{"compound": "YNbO4", "space_group": "No. 13", "method": "r2SCAN", "elastic stiffness constant C44 [GPa]": 62.2, "elastic stiffness constant C55 [GPa]": 59.6, "elastic stiffness constant C66 [GPa]": 65.3, "elastic stiffness constant C15 [GPa]": 21.1, "elastic stiffness constant C25 [GPa]": 4.6, "elastic stiffness constant C35 [GPa]": -1.0}